Computed values

compound & case & method & remark & result \\
\hline
amorphous SiO2 with 4.1 OH per nm² & etch step (*O)SiF3 + HCl(g) + H2O(g) → *OH + H2O(g) + SiClF3(g) (HCl breaking the last Si-O back bond, with H2O as the proton's relay; once the site has reacted with 2 HF), at a site where one Si atom starts bonded to F at 1.56, F at 1.57, F at 1.57, O at 1.60 Å, 1.45 nm² cell & r2SCAN+rVV10 & not checked against measurements; a proton is already shared or passed in the adsorbed state; one patch of a glass that a learned potential made; one site of one small amorphous model; the surface is metastable, as it has a lower form & coadsorption energy of the two molecules before reaction (negative = bound) -1.10 eV \\
the reaction CCHCHCHCC* → CHCHCHC* + C2* on Si-terminated TiSi(210) (axes b < c < a) & - & RPBE//rev-vdW-DF2 & not checked against measurements & ΔE$_{r}$ (each adsorbed species calculated separately) 0.21 eV \\
Be-for-Ti substitution in amorphous Ti$_{38}$B$_{25}$N$_{37}$ & mean value over the sites sampled & PBEsol on r2SCAN geometries & not checked against measurements; a learned potential made the glass & formation energy of the substitutional atom, bulk Be and Ti references 1.97 eV \\
a bilayer of SnSSe (S-Sn-Se from the bottom) on GaSe midway between AbbA BaC and AbbA CbA stacking & sites lettered from the bottom, anions in capitals, strained to a common lattice & HSE06-D3(BJ) on r2SCAN+rVV10 geometries & not checked against measurements & change in electrostatic potential from the bottom vacuum to the top vacuum 274.0 mV \\